First-principles data

[transition-state theory with Eckart tunneling on ωB97M-V//ωB97X-D3(BJ)] gas-phase reaction HfI4 + SiH3NHSiH3 → Hf(N(SiH3)2)I3 + HI, second reactant: a molecular model of an imide bridge; surface modeled: silicon nitride (remark: not checked against measurements; another of the model's groups binds in the highest saddle, which may lie too low): decadic logarithm of the fraction of reactive collisions in the infinite-pressure limit at 100 °C = -14.6, decadic logarithm of the fraction of reactive collisions in the infinite-pressure limit at 200 °C = -12.8, decadic logarithm of the fraction of reactive collisions in the infinite-pressure limit at 300 °C = -11.5, decadic logarithm of the fraction of reactive collisions in the infinite-pressure limit at 400 °C = -10.6
[transition-state theory with Eckart tunneling on ωB97M-V//ωB97X-D3(BJ)] gas-phase reaction Hf(CH3O)3Cp + SiH(OSiH3)3 → Hf(Si(OSiH3)3)(CH3O)2Cp + CH3OH, second reactant: a molecular model of a hydride; surface modeled: silica (remark: not checked against measurements): decadic logarithm of the fraction of reactive collisions in the infinite-pressure limit at 100 °C = -28.8, decadic logarithm of the fraction of reactive collisions in the infinite-pressure limit at 200 °C = -24.3, decadic logarithm of the fraction of reactive collisions in the infinite-pressure limit at 300 °C = -21.3, decadic logarithm of the fraction of reactive collisions in the infinite-pressure limit at 400 °C = -19.2
[transition-state theory on rev-vdW-DF2//r²SCAN+rVV10] clean (110) surface of molybdenum, reaction Mo(C6H6)2 → C12H11Mo* + H* (by C-H scission) at a full inhibitor layer of aniline (bound by aniline → C6H6N* + ½ H2; 2.6 per nm²), less one molecule per cell,, supercell area 1.54 nm², p_gas = 10 Pa (remark: not checked against measurements; a structure isn't fully relaxed; with estimated vibrations): log10 of the reactive sticking probability at 250 °C = 0.0
[transition-state theory with Eckart tunneling on ωB97M-V//ωB97X-D3(BJ)] gas-phase reaction MoO2Br2 + Si(OH)(NH2)3 → MoO(OSi(NH2)3)(OH)Br2, second reactant: a molecular model of a silanol on nitride; surface modeled: silicon nitride (remark: not checked against measurements; another of the model's groups binds in the highest saddle, which may lie too low; part of the path wasn't followed, so the barrier may be higher): decadic logarithm of the fraction of reactive collisions in the infinite-pressure limit at 100 °C = -9.0, decadic logarithm of the fraction of reactive collisions in the infinite-pressure limit at 200 °C = -8.8, decadic logarithm of the fraction of reactive collisions in the infinite-pressure limit at 300 °C = -8.6, decadic logarithm of the fraction of reactive collisions in the infinite-pressure limit at 400 °C = -8.5
[transition-state theory with Eckart tunneling on ωB97M-V//ωB97X-D3(BJ)] gas-phase reaction HfCpCl3 + cyclo[CH2SiH2CH2SiH2] → Hf(CH2SiH2CH2SiH2(cyclo[CHCHCHCHCH]))Cl3, second reactant: a molecular model of a carbosilane ring of two Si; surface modeled: a low-k organosilicate (remark: not checked against measurements; another of the model's groups binds in the highest saddle, which may lie too low): decadic logarithm of the fraction of reactive collisions in the infinite-pressure limit at 100 °C = -36.9, decadic logarithm of the fraction of reactive collisions in the infinite-pressure limit at 200 °C = -30.5, decadic logarithm of the fraction of reactive collisions in the infinite-pressure limit at 300 °C = -26.4, decadic logarithm of the fraction of reactive collisions in the infinite-pressure limit at 400 °C = -23.4
[transition-state theory on rev-vdW-DF2//r²SCAN+rVV10] clean (100) surface of TiN, reaction Mo(NMe2)4 → C8H23MoN4* + H* (by C-H scission, on the surface's metal atoms; Mo(NMe2)4 = tetrakis(dimethylamido)molybdenum) at a full inhibitor layer of acetic acid (bound by AcOH → C2H3O2* + ½ H2; 5.6 per nm²), supercell area 1.78 nm², p_gas = 10 Pa (remark: not checked against measurements; from a constrained structure, not a true saddle; with estimated vibrations): log10 of the reactive sticking probability at 250 °C = -39.7
[transition-state theory with Eckart tunneling on ωB97M-V//ωB97X-D3(BJ)] Ga(CH₂)(CH₃)₂ + HCl abstraction channel of the gas-phase Cl + Ga(CH₃)₃ reaction (remark: overstated, as the saddle lies below the reactants; the pair may be trapped as a complex): decadic logarithm of the fraction of reactive collisions in the infinite-pressure limit at 100 °C = -0.2, decadic logarithm of the fraction of reactive collisions in the infinite-pressure limit at 200 °C = -0.4, decadic logarithm of the fraction of reactive collisions in the infinite-pressure limit at 300 °C = -0.7, decadic logarithm of the fraction of reactive collisions in the infinite-pressure limit at 400 °C = -0.9
[transition-state theory with Eckart tunneling on ωB97M-V//ωB97X-D3(BJ)] gas-phase reaction Ru(C2H5)Cp(CO) + SiF(OH)(OSiH3)2 → RuH(OSiF(OSiH3)2)(C2H5)Cp(CO), second reactant: a molecular model of a silanol beside a fluoride; surface modeled: silica (remark: not checked against measurements): decadic logarithm of the fraction of reactive collisions in the infinite-pressure limit at 100 °C = -16.7, decadic logarithm of the fraction of reactive collisions in the infinite-pressure limit at 200 °C = -14.9, decadic logarithm of the fraction of reactive collisions in the infinite-pressure limit at 300 °C = -13.7, decadic logarithm of the fraction of reactive collisions in the infinite-pressure limit at 400 °C = -12.8
[transition-state theory on rev-vdW-DF2//r²SCAN+rVV10] clean (0001) surface of ruthenium, reaction RuO4 → RuO3* + O*, supercell area 1.01 nm², p_gas = 10 Pa (remark: this method missed its lab check on sticking probabilities; a higher saddle may lie on the way; a lower, reacted state exists; other bonds change too; the path was followed in a higher electronic state): log10 of the reactive sticking probability at 250 °C = 0.0
[transition-state theory with Eckart tunneling on ωB97M-V//ωB97X-D3(BJ)] the gas-phase oxidative addition PtCl2(CO)2 + SiH2Cl2 → Pt(SiH2Cl)Cl3(CO)2 (remark: this method missed its lab check on rates; part of the path wasn't followed, so the barrier may be higher; may be far slower at low pressure): decadic logarithm of the fraction of reactive collisions in the infinite-pressure limit at 100 °C = -32.2, decadic logarithm of the fraction of reactive collisions in the infinite-pressure limit at 200 °C = -26.6, decadic logarithm of the fraction of reactive collisions in the infinite-pressure limit at 300 °C = -22.9, decadic logarithm of the fraction of reactive collisions in the infinite-pressure limit at 400 °C = -20.3
[transition-state theory on ωB97M-V//r²SCAN+rVV10] amorphous Si₂N₂O (1.7 NH₂/nm², 3.4 OH/nm², 3.4 NH/nm²), reaction O-H* + Hf(NEtMe)4 → O-Hf(NEtMe)3* + HNEtMe (Hf(NEtMe)4 = tetrakis(ethylmethylamido)hafnium), supercell area 1.18 nm², p_gas = 10 Pa (remark: r2SCAN+rVV10 missed its lab check on sticking probabilities; an upper limit; its edge-sharing tetrahedra may be unusually reactive; no saddle was found; one patch of a glass that a learned potential made; the slab has a lower form): log10 of the reactive sticking probability at 250 °C = 0.0
[transition-state theory with Eckart tunneling on ωB97M-V//ωB97X-D3(BJ)] gas-phase formation of BHCl₂ and SiH₃SiH₂Cl from BCl₃ and Si₂H₆ via ligand exchange (remark: not checked against measurements): decadic logarithm of the fraction of reactive collisions in the infinite-pressure limit at 100 °C = -17.9, decadic logarithm of the fraction of reactive collisions in the infinite-pressure limit at 200 °C = -15.1, decadic logarithm of the fraction of reactive collisions in the infinite-pressure limit at 300 °C = -13.3, decadic logarithm of the fraction of reactive collisions in the infinite-pressure limit at 400 °C = -12.0
[transition-state theory with Eckart tunneling on ωB97M-V//ωB97X-D3(BJ)] gas-phase reaction Ti(N(CH3)2)4 + Si(NH2)4 → Ti(NHSi(NH2)3)(N(CH3)2)3 + HN(CH3)2, second reactant: a molecular model of an amino group; surface modeled: silicon nitride (remark: not checked against measurements; another of the model's groups binds in the highest saddle, which may lie too low): decadic logarithm of the fraction of reactive collisions in the infinite-pressure limit at 100 °C = -12.7, decadic logarithm of the fraction of reactive collisions in the infinite-pressure limit at 200 °C = -11.7, decadic logarithm of the fraction of reactive collisions in the infinite-pressure limit at 300 °C = -10.9, decadic logarithm of the fraction of reactive collisions in the infinite-pressure limit at 400 °C = -10.4
[transition-state theory on HSE06-D3(BJ)//r²SCAN+rVV10] amorphous SiO2 with 4.1 OH per nm², reaction O-H* + HfCp(NMe2)3 → O-Hf(C5H5)(NMe2)2* + HNMe2 (HfCp(NMe2)3 = (cyclopentadienyl)tris(dimethylamido)hafnium) at a full inhibitor layer of trimethoxy(propyl)silane (bound by Si(nPr)(OMe)3 + H* → SiC5H13O2* + CH4O; 2.8 per nm²), 1.45 nm² cell, gas at 10 Pa (remark: not checked against measurements; a higher saddle may lie on the way; no saddle was found; one patch of a glass that a learned potential made; the products lie above the transition state; the slab has a lower form; with estimated vibrations): log10 of the reactive sticking probability at 250 °C = -34.1
[transition-state theory with Eckart tunneling on ωB97M-V//ωB97X-D3(BJ)] gas-phase ligand exchange MoCp(CO)2(NO) + AlCl3 → MoCl(CO)2(NO) + AlCpCl2 (remark: not checked against measurements; in ωB97M-V at 300 °C it's limited by the products' separation, so only an upper bound): decadic logarithm of the fraction of reactive collisions in the infinite-pressure limit at 100 °C = -20.3, decadic logarithm of the fraction of reactive collisions in the infinite-pressure limit at 200 °C = -15.7, decadic logarithm of the fraction of reactive collisions in the infinite-pressure limit at 300 °C = -12.7, decadic logarithm of the fraction of reactive collisions in the infinite-pressure limit at 400 °C = -10.6
[transition-state theory with Eckart tunneling on ωB97M-V//ωB97X-D3(BJ)] gas-phase ligand exchange Ni(CH2CHCH2)Cp + Al(CH3)3 → Ni(CH2CHCH2)(CH3) + Al(CH3)2Cp (remark: not checked against measurements; in ωB97M-V at 300 °C it's limited by the products' separation, so only an upper bound): decadic logarithm of the fraction of reactive collisions in the infinite-pressure limit at 100 °C = -17.5, decadic logarithm of the fraction of reactive collisions in the infinite-pressure limit at 200 °C = -13.5, decadic logarithm of the fraction of reactive collisions in the infinite-pressure limit at 300 °C = -11.0, decadic logarithm of the fraction of reactive collisions in the infinite-pressure limit at 400 °C = -9.7